Computed values

Calculations on the Pb_Cu substitutional defect at the Σ5(210)[001] STGB in fcc Cu (one lead atom for every 0.14 nm² of grain boundary, elongated normal to it at 0 K with transverse dimensions constrained, 30-site bicrystal of least width 3.6 Å, boundaries separated by 12 Å, strain based on the clean bicrystal's length, positive values tensile) with r2SCAN (remark: not fully relaxed) yield a σn at ε = 21% of 5.8 GPa.